r2SCAN run on HBO2 in P212121, (100) surface finished: surface energy σ = 0.39 J/m2
r2SCAN+rVV10 run on MgMn2Te3 in Cmc21 finished: total magnetic moment per atom = 0.00 μB/atom